Simulation summary

PBEsol run on trigonal cobalt nickel silicide (Co2NiSi6) (space group P-3m1, trigonal), (0001) in-plane biaxial strain of -3.6% finished: lowest optical phonon at the zone centre (negative if imaginary) = 125.0 cm⁻¹
PBEsol run on trigonal gallium aluminum phosphide (Ga2AlP3) (space group P3m1, trigonal), +2% biaxial strain in (0001), no Poisson relaxation finished: lowest optical phonon at the zone centre (negative if imaginary) = 75.24 cm⁻¹
PBE+D3(BJ) run on hexagonal Ga2TeSe (space group P-6m2, hexagonal) finished: lowest optical phonon at the zone centre (negative if imaginary) = 18.83 cm⁻¹
rigid-ion Morse (force field) run on tetragonal gadolinium sesquioxide (Gd2O3) (space group P-4m2, tetragonal) finished: lowest optical phonon at the zone centre (negative if imaginary) = -103.8 cm⁻¹
PET-OMat-S (machine-learned potential) run on orthorhombic lanthanum palladium silicide (La2PdSi6) (space group Amm2, orthorhombic) finished: lowest optical phonon at the zone centre (negative if imaginary) = -184.9 cm⁻¹
LDA run on rhombohedral barium strontium oxide (BaSrO2) (space group R-3m, rhombohedral), strained +0.75% in shear between [0001] and [11-20] finished: lowest optical phonon at the zone centre (negative if imaginary) = 81.63 cm⁻¹, mean electronic relative permittivity = 4.207
PET-OMAD-S (machine-learned potential) run on rhombohedral ruthenium niobium nitride (Ru2NbN2) (space group R3m, rhombohedral) (remark: doubtful: the cell's symmetry or starting geometry may have kept it from a lower structure) finished: lowest optical phonon at the zone centre (negative if imaginary) = -81.69 cm⁻¹
revPBE+D3(BJ) run on tetragonal rubidium silver oxide (RbAgO) (space group P4/nmm, tetragonal) finished: lowest optical phonon at the zone centre (negative if imaginary) = -55.63 cm⁻¹
optB88-vdW run on cubic barium silver antimonide (Ba2AgSb) (space group Fm-3m, cubic), (001) in-plane biaxial strain of -1.5% finished: lowest optical phonon at the zone centre (negative if imaginary) = 64.55 cm⁻¹
bond-order (force field) run on zinc-blende ZnTe, +3% biaxial strain in (001), no Poisson relaxation finished: lowest optical phonon at the zone centre (negative if imaginary) = 223.5 cm⁻¹
PET-MAD-S 1.6+D3(BJ) (machine-learned potential) run on rhombohedral Mg7S4Se3 (space group R3m, rhombohedral) finished: lowest optical phonon at the zone centre (negative if imaginary) = 31.72 cm⁻¹
MACE-MPA-0+D3(BJ) (machine-learned potential) run on alpha-beryllium dichloride, (100) in-plane biaxial strain of -2% finished: lowest optical phonon at the zone centre (negative if imaginary) = 61.38 cm⁻¹